DFT results

LaPS (Pnma) / r²SCAN / wavenumber of the highest-lying longitudinal polar phonon 385 1/cm
CsYbCl3 (Pm-3m) / r²SCAN and r²SCAN+rVV10 / wavenumber of the highest-lying longitudinal polar phonon 274 1/cm
CaLaMgTaO6 (Pc) / r²SCAN / wavenumber of the highest-lying longitudinal polar phonon 777 1/cm
Ba2CaIn2O6 (I4/mmm) / r²SCAN / wavenumber of the highest-lying longitudinal polar phonon 669 1/cm
SrZnB2O5 (C2) / r²SCAN / wavenumber of the highest-lying longitudinal polar phonon 1494 1/cm
Hg3AsSe4I (P6_3mc) / r²SCAN and r²SCAN+rVV10 / wavenumber of the highest-lying longitudinal polar phonon 273 1/cm
CuGaAlO4 (P4_122) / r²SCAN and HSE06 / wavenumber of the highest-lying longitudinal polar phonon 802 1/cm
aluminogermanate sodalite Na4Al3Ge3O12Br / r²SCAN / wavenumber of the highest-lying longitudinal polar phonon 932 1/cm
Ca2CrRuO6 (C2/m) / r²SCAN+U and HSE06 / wavenumber of the highest-lying longitudinal polar phonon 794 1/cm
MgCd3Te4 (P-43m) / r²SCAN and r²SCAN+rVV10 / wavenumber of the highest-lying longitudinal polar phonon 263 1/cm
CrVF6 (R-3) / r²SCAN+U and HSE06 / wavenumber of the highest-lying longitudinal polar phonon 706 1/cm
SrNiTeO6 (P312) / r²SCAN+U / wavenumber of the highest-lying longitudinal polar phonon 718 1/cm